Computed values

At the PBEsol level, Mg3Hg2Se5 (I-4m2) shows an electron effective mass of 0.09 m_e.

At the r²SCAN level, Sb substituting for Se in CdZn7S7Se (P3m1) (1 in 4) shows a lattice constant a of 3.855 Å, a lattice constant c of 25.71 Å, a mean distance from the doped site to its 4 nearest neighbours of 2.655 Å and a change in volume per atom of 0.498 %.